First-principles data

## ordered PtS$_{0.5}$SeTe$_{0.5}$ (Pm), Sb at the Te position (site 2 of 2), 1 in 4
PET-OMAD-S (machine-learned potential) results
remark: doubtful: it includes the strain energy of another functional's geometry
substitution energy: -0.11 eV

## YbTaO$_4$ (P2/c), (010)-oriented surface, 10.7 Å film
PBEsol results
remark: 4f levels left out
IP: 7.79 eV

## Hf5Zn (P4/mmm), (110) surface, 6.7 Å film
PBEsol results
average DOS within approximately ±0.2 eV of the Fermi level: 1.358 states/eV per atom

## WNi4 (C2/m), Pt substituting for Ni, 1 in 24
r2SCAN results
substitution energy: -0.28 eV

## Al5BN3As3 (P3m1), neutral Al vacancy (site 5 of 5), 48-atom cell, from the pure elements
vdW-DF3-opt1 results
remark: doubtful: it includes the strain energy of another functional's geometry
energy of formation: -0.26 eV

## Zr₂TiRuN₄ (P2₁/m, #11), (010) surface, 4.8 Å thin film
HSE06 results
average DOS within approximately ±0.2 eV of the Fermi level: 0.232 states/eV per atom

## Zr$_2$Co$_2$Ni (Immm)
r2SCAN results
lattice parameter a: 3.958 Å
length of lattice vector b: 5.034 Å
c-axis lattice parameter: 7.483 Å
volumetric mass density: 7.997 g/cm3
mean NN distance: 2.422 Å
mean bond length at the Ni site for 4-fold coordination: 2.415 Å

## CrNi$_4$ (I4/m), (001)-oriented surface, 3.4 Å film
r2SCAN+SOC results
net spin moment: 1.45 μ_B/atom

## InAlO3 (R3c)
HSE06 results
lattice parameter a: 5.129 Å
c-axis lattice parameter: 13.35 Å
volumetric mass density: 6.216 g/cm3
mean NN distance: 1.927 Å
shortest interatomic distance d$_{min}$: 1.885 Å

## Mg$_7$YZn$_5$ (C2), Ga at the Zn position (12-fold site), 1 in 10
r2SCAN results
remark: doubtful
substitution energy: -0.14 eV

## zincblende SnC
HISS results
remark: doubtful: it includes the strain energy of another functional's geometry
enthalpy of mixing ΔH$_{mix}$ with respect to pure Fd-3m tin and Fd-3m carbon: 812.9 meV/atom

## Mn3AuN (Pm-3m), As substituting for N, 1 in 8
PBEsol results
remark: not the ground state
average DOS within approximately ±0.4 eV of the Fermi level: 0.705 states/eV per atom
spin polarisation in the vicinity of the Fermi level: -11.80 %
total magnetization of the cell: 76.55 μB
maximum spin magnetic moment on a single atom: 3.031 μB